Crystal & System & Method & Remark & Dissociation energy (T = 0 K) [eV] \\
\hline
reaction SbO⁺(g) → Sb⁺(g) + O(g) & - & ωB97M-V//ωB97X-D3(BJ) & not checked against measurements; an atom's spin-orbit lowering may be too small & 4.55 \\
gas-phase dissociation TeH(OMe)⁻ → Te(OMe)⁻ + H & - & ωB97M-V//ωB97X-D3(BJ) & not checked against measurements & 1.46 \\
gas-phase dissociation Cu(nacnac)(NH3)⁻ (in loosely held pieces) → Cu(NH3)⁻ + nacnac & nacnac: N,N'-dimethyl-2,4-pentanediiminato & ωB97M-V//ωB97X-D3(BJ) & not checked against measurements; the ion is at best metastable; a dipole-bound anion wouldn't show in this basis & 2.83 \\
gas-phase reaction WFCl⁻ → WCl + F⁻ & - & ωB97M-V//ωB97X-D3(BJ) & not checked against measurements; includes a large, rough spin-orbit shift; a ground state's spin is unsure & 4.44 \\